Calculated properties

Ga4In2PAs5 (Pmm2, orthorhombic), neutral V_As center (site 1 of 3), 24-atom supercell; PBE+D3(BJ) (remark: doubtful); total spin moment ms of the cell 0.415 Bohr magnetons; max. atomic spin moment ms 0.092 Bohr magnetons
SnCdO3, (0001)-cut slab, approximately 15 Å thick, indexed in the ordered unit cell, with Zn on the outermost Cd sites; PBE+D3; E_vac − E_VBM 6.90 eV
Si9Ge3N16 (P1, triclinic), neutral V_N center (site 8 of 16), 28-atom supercell, elemental reference states; PBEsol (remark: doubtful: it includes the strain energy of another functional's geometry); ΔEf 5.31 eV
Ga3AlP4 (P-43m, cubic); PET-MAD-S 1.6 (machine-learned potential); ΔH_mix relative to AlP (F-43m) and GaP (F-43m) 1.400 meV atom⁻¹
Pt2Sn2S7Se (Cm, monoclinic), nanosheet, 2L; HSE06@PBE; computed Eg^dir 2.325 eV
Ge3SnSi2N8 (Pm, monoclinic); PW91; computed bandgap 2.18 eV
TiNiSi4 (R-3m), Co substituting for Ni, 1 in 4; PBEsol; electronic density of states near the Fermi level (within about 0.4 eV) 0.315 states/eV per atom
AlInP2(010) (Pmc2_1, orthorhombic), film thickness 20.8 Å; PET-OMat-S+D3(BJ) (machine-learned potential); surface energy per unit area 0.84 J/m2
Al, In_Al center, with 6.25% indium; PBE; cell parameter a 4.093 Å; doped-site bond distance d_avg, averaged over the 12 nearest neighbours 2.960 Å; change in cell volume per atom 4.005 %
WSi2 (Immm, orthorhombic), Al_Si center, doped at 1 in 18, biaxially strained by -0.5% in the (100) plane; PBE (remark: doubtful); electronic density of states near the Fermi level (within about 0.4 eV) 0.159 states/eV per atom
MoWSi4(101) (P4/mmm, tetragonal), film thickness 11.9 Å; PBEsol; electronic density of states near the Fermi level (within about 0.2 eV) 0.432 states/eV per atom
ZrTiSi2 (Pmn21); PW91 (remark: doubtful: it includes the strain energy of another functional's geometry); heat of formation -0.82 eV/atom
AlGaAsSb(11-20) (P3m1, trigonal), film thickness 8.3 Å; HSE06@PBE; electron affinity χ 3.76 eV
VSSe (P63mc); LDA; electronic density of states near the Fermi level (within about 0.4 eV) 0.646 states/eV per atom
Ag2Cu2SO (Cmm2, orthorhombic); GW (G₀W₀@PBE); computed bandgap 1.40 eV
Zn4Li4AsP3 (P-43m, cubic); RPBE; mean atomic volume 16.9 A^3/atom